1. alpha-O7Si2Y2 (No. 2), -1% axial strain in the [001] direction: r²SCAN energy difference ΔE with respect to the unstrained lattice 0.621 meV/atom, uniaxial stress σ (positive in tension) -1.656 GPa
2. TlSb2 (P6/mmm): MACE-MPA-0 (machine-learned potential) volume 29.8 Å3/atom
3. orthorhombic AuCuMg3Y2 (No. 38): HSE near-Fermi-level density of states (DOS, window half-width ≈ 0.2 eV) 0.428 states/eV per atom
4. triclinic As3B4GaPSb (No. 1), ε_biax = -1% in the (100) plane: SevenNet-l3i5+D3(BJ) (machine-learned potential) volume 15.0 Å3/atom
5. orthorhombic Cl2ORu (No. 71), at a pressure of 2 GPa: HSE06+D3(BJ) volume 17.0 Å3/atom
6. rhombohedral BiScTe3 (No. 160): r²SCAN average electron effective mass 0.12 m₀
7. CuAu-ordered Ga2PAs (P-4m2): GFN1-xTB (tight binding) lowest optical-branch frequency at the BZ center (negative for an imaginary mode) 75.38 cm⁻¹
8. orthorhombic Al6TaW2 (No. 21): PET-MAD-S 1.6 (machine-learned potential) (remark: without LO-TO splitting) highest Γ-point phonon frequency 392 cm⁻¹
9. orthorhombic Nb5P6Ta (No. 38), ε_biax = -1% in the (100) plane: GGA-PBEsol volume 15.4 Å3/atom
10. monoclinic Bi3O9RuTi2 (No. 12): r²SCAN calculated Eg 0.00 eV
11. cubic BC4CuN4 (No. 215), ε_biax = -2% in the (110) plane: r²SCAN calculated Eg^dir 3.553 eV
12. ScRu2BP (Cmcm): r²SCAN calculated Eg 0.00 eV
13. CaIn2GeCl6 (R3): HSE ρ_calc 3.080 g cm⁻³, mean nearest-neighbour distance 2.790 Å, a-axis lattice constant 7.494 Å, cell parameter along the c axis 18.46 Å, mean Ge-site bond distance (CN = 6) 2.676 Å
14. monoclinic SSe7TiV3 (No. 6): rev-vdW-DF2 near-Fermi-level density of states (DOS, window half-width ≈ 0.4 eV) 0.518 states/eV per atom, spin polarization near EF 9.62 %, maximum local spin moment 0.880 μ_B
15. moganite (SiO2) (C2/c), -3% uniaxial strain along [100]: SevenNet-0 (machine-learned potential) energy difference ΔE with respect to the unstrained lattice 2.600 meV/atom, uniaxial stress σ (positive in tension) -2.135 GPa
16. Ti5Ga (Cmmm): MACE-MPA-0 (machine-learned potential) Voigt–Reuss–Hill shear modulus 31.84 GPa, E_Hill 87.32 GPa, Poisson's ratio from the Hill-averaged bulk and shear moduli 0.371, polycrystalline longitudinal sound velocity 5.508 km/s, shear sound speed (polycrystalline) 2.493 km/s, Debye temperature from elastic constants 327.4 K
17. triclinic C2H18HgN2O12S2 (No. 2), at a pressure of 1 GPa: DD-RSH-CAM+SOC calculated Eg 8.35 eV
18. monoclinic As3Bi3Nb4Ta2 (No. 8), ε_biax = +3% in the (100) plane: PET-OMat-S (machine-learned potential) volume 21.2 Å3/atom
19. tetragonal Ge3In4Sr (No. 123): SevenNet-0 (machine-learned potential) (remark: without LO-TO splitting) highest Γ-point phonon frequency 165 cm⁻¹
20. rhombohedral CaGeO6P2 (No. 148), fixed CaB2GeO6 cell: HSE calculated Eg^dir 5.308 eV
21. tetragonal AlCo4Pt4 (No. 139): GGA-PBEsol (remark: without LO-TO splitting) highest Γ-point phonon frequency 344 cm⁻¹
22. tetragonal AgInMnTe2 (No. 119): PBEsol+DMFT calculated Eg 0.56 eV
23. orthorhombic Ag2Cu3Zn (No. 65): r²SCAN volume 13.8 Å3/atom
24. trigonal ordered Ca0.5Sr0.5Sc2O4 (No. 162): HSE volume 16.4 Å3/atom
25. monoclinic Ag2CdS3SiTe (No. 6): GGA-PBEsol hole effective mass mh* harmonically averaged over directions 0.714 m₀, energy difference ΔE with respect to the Cm ordered configuration 6.179 meV/atom
26. monoclinic Co4Fe3Pd (No. 6): PET-OMat-S (machine-learned potential) formation energy per atom 0.03 eV/atom
27. rhombohedral Ir2Ni2Ru3 (No. 166): r²SCAN volume 13.0 Å3/atom
28. R-phase NiTi (No. 147), +1% axial strain in the [0001] direction: MS-PBEl near-Fermi-level density of states (DOS, window half-width ≈ 0.4 eV) 1.077 states/eV per atom
29. monoclinic BaBiCuS3 (No. 11): r²SCAN average electron effective mass 0.44 m₀
30. AlPO4 (Cmcm): r²SCAN Debye temperature from elastic constants 847.5 K; vs experimental value: AlPO4 (α-quartz type, P3121): Debye temperature 492.5 K (298 K, from elastic constants, ultrasonic pulse)
31. trigonal Ba3CoO9V2 (No. 164): v2-sregTM magnetization M 0.20 Bohr magnetons per atom
32. tetragonal Cl5K3Mn (No. 140), (101)-layered antiferromagnetic order: r²SCAN maximum local spin moment 4.373 μ_B, energy relative to the FM-initialized state -1.35 meV per Mn atom